(110)-oriented cubic NiSi2 surface in Fm-3m, 9.6 Å thick; revPBE; work function 4.56 eV; vs experimental value: NiSi2 (Fm-3m): work function 5.03 eV
(100)-oriented orthorhombic TiWO4 surface in Imm2, 8.0 Å thick; DFT (r2SCAN) (remark: doubtful); work function 3.90 eV
(11-20)-oriented hexagonal Cr2SbTe surface in P-6m2, 4.0 Å thick; DFT (r2SCAN); work function 4.66 eV
Ge3Si3P4As2, S(As) (next to 2 Ge and 1 Si) in a sheet, x_S = 25%; DFT (PBEsol) (remark: doubtful); work function 3.92 eV
(110)-oriented tetragonal Al2RhIr surface in P4/mmm, 6.3 Å thick; DFT-LDA; work function 5.15 eV
ReMoS4, V(S)^0 (next to 2 Mo and 1 Re) in a sheet, simulation box of 36 atoms; PW91; work function 4.68 eV
(11-20)-oriented α-MoB2 surface in P6/mmm, 10.6 Å thick; rev-vdW-DF2; work function 5.47 eV
Cd3Sc, (0001)-oriented film, around 10 Å in thickness; DFT (r2SCAN); work function 3.97 eV
Ag, (111)-oriented film, around 12 Å in thickness; revPBE; work function 4.35 eV
GaTe, Ge(Ga) in a sheet, 1 out of 18; DFT (PBEsol); work function 4.10 eV
1T-PtSSe, atomically thin sheet, 3L; DFT (PBE) (remark: doubtful); work function 4.32 eV
(010)-oriented monoclinic MoTiSi2 surface in P21/m, 4.0 Å thick; DFT-LDA; work function 4.54 eV